First-principles data

When NaAgClBr (R3m) (+1.5% equibiaxial strain in (0001), other strain components zero) is calculated with PBEsol, the calculated band gap is 2.1 eV.